First-principles data

In3S4 (#141), Na_{In} center (6-fold site), 1 in 12 | N12 | density of electronic states g(E) within roughly 0.4 eV on either side of the Fermi level 0.208 states/eV per atom
(100)-oriented MgAg2SiS4 surface (#121), 8.2 Å film | DFT-r2SCAN | γ_surf 0.9 J m-2